Simulation summary

compound & space group & method & mean distance from Hf to its 7 nearest neighbours [Å] \\
\hline
HfWO4 & Pc & DFT (r2SCAN) & 2.127 \\
HfZrCSi & Pmc21 & DFT (r2SCAN) & 2.644 \\